r²SCAN-L predicts that the v_Mo× defect in V6MoFe [P4/mmm] (32-atom cell, from the pure elements) (remark: doubtful: it includes the strain energy of another functional's geometry) has a formation enthalpy of 3.44 eV. SOGGA gives the H_i× defect in LaCu3Ga4 [P4/mmm] (32-atom cell, from the pure elements) (remark: doubtful: it includes the strain energy of another functional's geometry) a formation enthalpy of -0.38 eV. r2SCAN meta-GGA predicts that TiSiSb [P4/nmm] has an a-axis lattice constant of 3.623 Å, a c-axis lattice parameter of 8.195 Å, a ρ_calc of 6.105 g/cm^3, a mean NN distance of 2.685 Å and a shortest interatomic distance of 2.562 Å. DFT (PBEsol) gives the (100) surface of Cu8P [I4/mmm] (3.8 Å film) a workfunction of 4.34 eV.